Computed values

Formula	System	Theory	Quadrupole coupling eQVzz/h of ²⁵Mg [MHz]	Net spin on the atom (in its Voronoi cell) [electrons]
periclase (magnesia)	Cd substituting for Mg, charge +1, spin 1/2, about D2h symmetry, nucleus: Mg with 6 O at 2.05 to 2.12 Å, 2.12 Å from the atom with the most spin, mean of 2 alike	DD-PBE0 on HSE06 geometries	1.99	0.005